According to RPBE, Zr diffusion along the fcc Cu Σ3[1-10](112) STGB (remark: the same calculation in r2SCAN missed its lab check) has a segregation energy from its most stable site in bulk Cu (negative if bound) of -0.56 eV.